Computed values

r2SCAN+D4 gives stishovite (SiO2) [P42/mnm] (remark: doubtful: it includes the strain energy of another functional's geometry) a ΔH_f of -2.98 eV atom⁻¹. Measurements on SiO2 (P42/mnm) find a formation enthalpy of -874.4 kJ/mol (stishovite, 298 K). r2SCAN meta-GGA gives a neutral Mg antisite on the Hf site in MgHfB4 [Pmmm] (24-atom simulation cell, with respect to the elemental phases) a formation enthalpy of 2.43 eV.